Calculated properties

formula, space group, system, method, result
orthorhombic Zr3SiC, Cmcm, "arsenic atom occupying a silicon lattice site (As_Si), 16.7% As", BEEF-vdW, density of states within about 0.4 eV of the Fermi level 0.607 states/eV per atom
Au4In5Sn3, Cm, "Cd substituting for In (site 3 of 5), 1 in 15", PET-MAD-S 1.6 (machine-learned potential), substitution energy -0.05 eV